- copper gallium iodide (CuGaI$_{4}$) [I-4]: r²SCAN+rVV10 theoretical density 5.04 g/cm3, energy relative to competing phases -27 meV atom⁻¹, cohesive energy E$_{c}$ 2.62 eV per atom